{"compound": "ZrCuGe", "space_group": "Pnma", "system": "(001) surface, 11.0 Å film", "method": "r2SCAN meta-GGA", "average nearest-neighbor distance ⟨dNN⟩ [Å]": 2.566, "vertical distance between the film's topmost and bottommost nuclei [Å]": 9.972, "minimum atomic pair distance r_min [Å]": 2.433}
{"compound": "Fe-Ir-Ga compound FeIrGa", "space_group": "P-62m, no. 189", "system": "(10-10) face, d_slab = 16.4 Å", "method": "DFT (PBEsol)", "average nearest-neighbor distance ⟨dNN⟩ [Å]": 2.536, "vertical distance between the film's topmost and bottommost nuclei [Å]": 14.98, "minimum atomic pair distance r_min [Å]": 2.431}
{"compound": "Y2CuGe6 (yttrium copper germanide)", "space_group": "Amm2, no. 38", "system": "(010) face, d_slab = 6.0 Å", "method": "DFT (PBEsol)", "average nearest-neighbor distance ⟨dNN⟩ [Å]": 2.549, "vertical distance between the film's topmost and bottommost nuclei [Å]": 4.377, "minimum atomic pair distance r_min [Å]": 2.327}
{"compound": "BaSr2Mg2In2", "space_group": "R-3m", "system": "(11-20) surface, 7.8 Å film", "method": "r2SCAN meta-GGA", "average nearest-neighbor distance ⟨dNN⟩ [Å]": 3.211, "vertical distance between the film's topmost and bottommost nuclei [Å]": 6.357, "minimum atomic pair distance r_min [Å]": 2.926}